Calculated properties

Compound; Symmetry; System; Functional; Remark; Surface energy [J/m²]
ordered AlAs₀.₅Sb₀.₅(112̄0) surface; R3m; 8.4 Å thick layer; r2SCAN+rVV10; doubtful: it includes the strain energy of another functional's geometry; 0.8
magnesium zinc oxide MgZn₂O₃; P3m1; (112̄0) face, 8.1 Å thick layer; PBEsol; -; 1.2
wurtzite MgSe; P63mc; (10-10) surface, 11.0 Å film; PBE+D3(BJ); doubtful: it includes the strain energy of another functional's geometry; 0.6
iron nickel boride FeNiB₂; Pmn2₁; (1 0 0) face, 4.6 Å thick layer; PBE; doubtful; 3.0